Crystal & Space group & Functional & Result \\
\hline
ScTe & P6$_3$/mmc, No. 194 & r2SCAN & Fermi velocity (RMS average) 2.82 10⁵ m/s; ħω_p,a 2.49 eV; plasma frequency along the b axis 2.49 eV; plasma energy along the c direction 1.73 eV \\
BaNi$_3$Ge$_2$ & P6$_3$/mmc, No. 194 & r2SCAN & Fermi velocity (RMS average) 4.92 10⁵ m/s; middle plasma frequency divided by the lowest 2.9 \\
NaSn$_2$As$_2$ & R$\bar{3}$m, No. 166 & r2SCAN & Fermi velocity (RMS average) 4.72 10⁵ m/s; ħω_p,a 2.99 eV; plasma frequency along the b axis 2.99 eV; plasma energy along the c direction 1.93 eV \\
HgTl$_3$ & Pm$\bar{3}$m, No. 221 & r2SCAN & Fermi velocity (RMS average) 11.72 10⁵ m/s; ħω_p,a 8.71 eV; plasma frequency along the b axis 8.71 eV; plasma energy along the c direction 8.71 eV \\
BaGa$_2$Al$_2$ & I4/mmm, No. 139 & r2SCAN & Fermi velocity (RMS average) 6.89 10⁵ m/s; ħω_p,a 4.21 eV; plasma frequency along the b axis 4.21 eV; plasma energy along the c direction 2.41 eV \\
Ca2Ni2Cd & Immm & r2SCAN & Fermi velocity (RMS average) 5.43 10⁵ m/s; ħω_p,a 4.66 eV; plasma frequency along the b axis 4.69 eV; plasma energy along the c direction 4.08 eV \\
LiCuSi & P6$_3$/mmc, No. 194 & r2SCAN & Fermi velocity (RMS average) 9.60 10⁵ m/s; ħω_p,a 6.15 eV; plasma frequency along the b axis 6.15 eV; plasma energy along the c direction 7.80 eV \\
Cs$_2$BaIr & Cmcm, No. 63 & r2SCAN & Fermi velocity (RMS average) 3.40 10⁵ m/s; ħω_p,a 2.19 eV; plasma frequency along the b axis 1.29 eV; plasma energy along the c direction 1.68 eV \\